[r2SCAN+SOC] Ca2LaAg2Ge2 (#166), (11-20) facet, 9.1 Å thick (remark: doubtful: it includes the strain energy of another functional's geometry): specific surface energy = 0.93 J/m²
[BEEF-vdW] La2Ni2Ga (#15), In-for-Ga substitution (In_Ga), 1 out of 6: electronic DOS in a window of about ±0.4 eV centered on the Fermi energy = 0.789 states/eV per atom
[GW (G0W0@HSE06)] CaMg2PAs (#156): theoretical Eg = 2.36 eV
[SCC-DFTB (tight binding)] hcp Ag: electronic DOS in a window of about ±0.2 eV centered on the Fermi energy = 0.351 states/eV per atom, average electron speed at the Fermi level = 11.25 10⁵ m/s
[r2SCAN meta-GGA] Ba2SrSi3O9 (R-3m): me* = 0.43 m_0
[DFT (PBEsol)] 4H-SiC, Na-for-Si substitution (Na_Si) (site 2 of 2), 1 out of 16 (remark: doubtful): total magnetization of the cell = 0.438 μB, largest atomic spin magnetic moment = 0.067 μB
[LDA+U] MnPt3O8, sheet: largest atomic spin magnetic moment = 3.118 μB
[r2SCAN meta-GGA] Sc2AsSb (#166), (11-20) facet, 3.9 Å thick: specific surface energy = 1.01 J/m²
[r2SCAN meta-GGA] Fr5Br2I3 (C2/m), (110) surface, 20.3 Å film: specific surface energy = 0.19 J/m²
[r2SCAN-L] Mg2AuAg (#123): electronic DOS in a window of about ±0.4 eV centered on the Fermi energy = 0.287 states/eV per atom
[PBEsol+DMFT] PtN2 (Pa-3), Mn substituting for Pt, 6.25% Mn: maximum PM-phase persistent d-shell moment = 3.249 μB, instantaneous d-shell moment (maximum over sites) = 3.446 μB
[DFT (PBEsol)] Ca2PdCuAl4 (#38), (010) facet, 8.3 Å thick: electronic DOS in a window of about ±0.2 eV centered on the Fermi energy = 0.535 states/eV per atom
[HSE06 hybrid DFT] GaPSSe3 (#1), neutral vacancy on the P sublattice (V_P), 36 atoms per supercell: average nearest-neighbor outward relaxation at the defect site = -0.426 Å, maximum change in position of a host atom = 0.982 Å
[MACE-MPA-0+D3(BJ) (machine-learned potential)] CdInSbS (#160): average volume per atom = 30.0 Å^3/atom
[DFT (PBEsol)] AgCo2NiF8, (010)-oriented film, ~10 Å thick, indexed on the ordered crystal's axes, outermost F replaced by Cl: work function Φ = 6.08 eV
[r2SCAN+rVV10] W3GeSi5 (Fmm2), Nb substituting for W (next to 3 Ge and 7 Si), 8.33% Nb: electronic DOS in a window of about ±0.4 eV centered on the Fermi energy = 0.168 states/eV per atom